Simulation summary

r2SCAN+D4 gives zirconium(II) chloride (No. 148) a volumetric mass density of 3.75 g cm⁻³ and an energy relative to the most stable decomposition products of 73 meV/atom. r2SCAN+U predicts that Ag2 F5 K1 Na2 (No. 160) has a volumetric mass density of 4.63 g cm⁻³. r2SCAN meta-GGA predicts that sodium manganese(III) oxide (No. 15) has a volumetric mass density of 4.34 g cm⁻³, an energy relative to the most stable decomposition products of 39 meV/atom and an E_coh per atom of 4.53 eV atom⁻¹. In experiments on NaMnO2 (β, Pmmn), the density is 4.2 g/cm³. DFT (PBE) predicts that Hf2 Os3 W1 (No. 194) has a volumetric mass density of 17.87 g cm⁻³, an E_coh per atom of 8.11 eV atom⁻¹ and a D(EF) of 1.01 per eV per atom. r2SCAN+U gives F5 Fe4 O3 (No. 63) a volumetric mass density of 4.50 g cm⁻³ and an energy relative to the most stable decomposition products of 37 meV/atom. r2SCAN meta-GGA predicts that Ga1 Zn2 (No. 164) has a volumetric mass density of 7.15 g cm⁻³, an energy relative to the most stable decomposition products of 65 meV/atom, an E_coh per atom of 1.86 eV atom⁻¹ and a D(EF) of 0.25 per eV per atom. r2SCAN+U predicts that I4 Mn1 Ni1 (No. 74) has a volumetric mass density of 5.19 g cm⁻³ and an energy relative to the most stable decomposition products of 16 meV/atom. r2SCAN meta-GGA gives Li3 S5 Sc1 Zn2 (No. 156) a volumetric mass density of 3.05 g cm⁻³ and an E_coh per atom of 3.84 eV atom⁻¹.